Simulation summary

RPBE+U predicts that GdScO₃ (P3m1, no. 156) (1 + 1 superlattice) has a theoretical VBM–CBM gap of 3.6 eV. r2SCAN predicts that Co₂Ni₂Si₃Ge (Pm, no. 6) has a theoretical VBM–CBM gap of 0.0 eV. HSEsol gives a sheet of CdBr₂ (two layers, parallel, Br over Cd) a theoretical VBM–CBM gap of 4.2 eV. PBE gives a sheet of NbSSe a theoretical VBM–CBM gap of 0.0 eV.